Calculated properties

Compound & Symmetry & System & Theory & Electronic DOS in a window of about ±0.4 eV centered on the Fermi energy [states/eV per atom] \\
\hline
Sn3Si2 & Cm, No. 8 & Ge substituting for Si (Ge_Si) (next to 1 Si and 3 Sn), 1 in 12 & GGA-PBEsol & 0.101 \\